According to PBEsol, Cd<sub>3</sub>S<sub>2</sub>Te [I-4m2] (remark: without LO-TO splitting) has a highest optical phonon frequency at Γ of 266 cm^-1.

Experimentally, unstrained YTaO4 (M' (modified monoclinic), P2/c) has a highest zone-centre phonon of 818 cm⁻¹ (powder, Raman-active modes only, Raman spectroscopy). According to r2SCAN, M'-YTaO4 [P2/c] (+2% biaxial strain in the (100) plane, other dimensions held) (remark: without LO-TO splitting) has a highest optical phonon frequency at Γ of 800 cm^-1.

At the r2SCAN level, ordered MgSe<sub>0.5</sub>Te<sub>0.5</sub> [I-42d] (remark: without LO-TO splitting) shows a highest optical phonon frequency at Γ of 305 cm^-1.

According to PBEsol, Ga3AlN2Sb2 [P3m1] (remark: doubtful: it relaxed to a cell whose proportions differ from the given one's by over 8%; without LO-TO splitting) has a highest optical phonon frequency at Γ of 674 cm^-1.

At the PBEsol level, ZnSiN2 [P3m1] (+0.75% uniaxial strain along [11-20]) (remark: without LO-TO splitting) shows a highest optical phonon frequency at Γ of 1002 cm^-1.

According to PET-OMAD-S (machine-learned potential), Hf6NiGe2 [P-62m] (remark: without LO-TO splitting) has a highest optical phonon frequency at Γ of 226 cm^-1.

According to HISS, AgAu<sub>2</sub>Zn [Fm-3m] (at 16 GPa) (remark: without LO-TO splitting) has a highest optical phonon frequency at Γ of 193 cm^-1.

At the PBEsol level, FeNb<sub>2</sub> [I4/mcm] (remark: without LO-TO splitting) shows a highest optical phonon frequency at Γ of 298 cm^-1.

According to r2SCAN, antiperovskite Sr3SnO [Pm-3m] (remark: without LO-TO splitting) has a highest optical phonon frequency at Γ of 251 cm^-1.

At the r2SCAN level, Cd<sub>2</sub>SSe<sub>3</sub>Sn<sub>2</sub> [Pmm2] (on the lattice of Pb2Sn2SSe3) (remark: without LO-TO splitting) shows a highest optical phonon frequency at Γ of 223 cm^-1.

According to r2SCAN, In<sub>2</sub>NiZr<sub>6</sub> [P-62m] (remark: without LO-TO splitting) has a highest optical phonon frequency at Γ of 209 cm^-1.

As measured, unstrained PbSe (NaCl type, Fm-3m) has a zone-centre TO phonon of 44 cm⁻¹ (77 K). According to LDA, rock salt PbSe (-1.2% biaxial strain in the (110) plane) (remark: without LO-TO splitting) has a highest optical phonon frequency at Γ of 72 cm^-1.

According to SevenNet-0 (machine-learned potential), CdCuOS [P4/nmm] (+0.75% biaxial strain in the (100) plane) (remark: without LO-TO splitting) has a highest optical phonon frequency at Γ of 519 cm^-1.

According to SevenNet-l3i5 (machine-learned potential), ordered GaSb<sub>0.5</sub>P<sub>0.5</sub> [I-42d] (remark: without LO-TO splitting) has a highest optical phonon frequency at Γ of 308 cm^-1.

According to PBEsol, Be4IrTl [F-43m] (remark: without LO-TO splitting) has a highest optical phonon frequency at Γ of 626 cm^-1.

At the MACE-MPA-0 (machine-learned potential) level, ordered Ga<sub>0.75</sub>Al<sub>0.25</sub>As [Cm] (remark: without LO-TO splitting) shows a highest optical phonon frequency at Γ of 271 cm^-1.

According to MACE-MPA-0 (machine-learned potential), Cd<sub>6</sub>MgSe<sub>5</sub>Te<sub>2</sub> [R3m] (remark: without LO-TO splitting) has a highest optical phonon frequency at Γ of 286 cm^-1.

According to r2SCAN, GaH<sub>4</sub>InRb<sub>2</sub> [Amm2] (remark: without LO-TO splitting) has a highest optical phonon frequency at Γ of 1604 cm^-1.

Experimentally, unstrained O3PbTi (tetragonal, P4mm) has a highest zone-centre phonon of 794 cm⁻¹ (single crystal, A1(LO3) mode, Raman). According to PBEsol, tetragonal perovskite O<sub>3</sub>PbTi (+0.75% shear strain between [001] and [100]) (remark: without LO-TO splitting) has a highest optical phonon frequency at Γ of 677 cm^-1.

According to PET-OMat-S (machine-learned potential), AuPtVW [Pmmm] (remark: without LO-TO splitting) has a highest optical phonon frequency at Γ of 191 cm^-1.

According to SOGGA11, Sn2GeSe3 [P3m1] (-1.6% biaxial strain in the (11-20) plane) (remark: doubtful: differences from other cells or methods may come from unequal k-meshes, smearings or other settings; without LO-TO splitting) has a highest optical phonon frequency at Γ of 187 cm^-1.

According to PBEsol, CdHgS<sub>4</sub>Zn<sub>2</sub> [R3m] (-4.5% uniaxial strain along [11-20], other dimensions held) (remark: without LO-TO splitting) has a highest optical phonon frequency at Γ of 352 cm^-1.

According to r2SCAN, Rb2LiIrBr6 [P-3m1] (on the lattice of Cs2LiIrBr6) (remark: without LO-TO splitting) has a highest optical phonon frequency at Γ of 266 cm^-1.

According to r2SCAN+D3(BJ), BrI<sub>2</sub>Li<sub>2</sub>Na [I4/mmm] (at 2 GPa) (remark: without LO-TO splitting) has a highest optical phonon frequency at Γ of 212 cm^-1.